DFT results

HSE06 hybrid DFT run on InAg2Mg2 (space group P4/mbm, No. 127), (100) face, 7.5 Å film finished: workfunction = 3.80 eV
DFT-LDA run on MgScNiCu (space group F-43m), (110) surface, 6.6 Å film finished: workfunction = 3.46 eV
WC run on Ga6Sn (space group P4/nbm), (100) surface, 8.6 Å film finished: workfunction = 4.09 eV
r2SCAN meta-GGA run on TaPt, (110) film, about 9 Å thick ({11-22} on the underlying hexagonal axes), with Ni for the outermost Pt finished: workfunction = 4.32 eV